We ran PBEsol+DMFT on V3AuN (Pm-3m, No. 221) and found that its largest long-lived d-shell local moment in the paramagnetic state is 0.477 μB, its largest instantaneous d-shell moment m_inst is 1.933 μB and its effective mass enhancement is 1.575.
When D022 NbAl3 (+1.5% shear strain between [100] and [001]) is calculated with PBEsol+DMFT, the largest long-lived d-shell local moment in the paramagnetic state is 0.029 μB, the largest instantaneous d-shell moment m_inst is 1.699 μB and the effective mass enhancement is 1.084.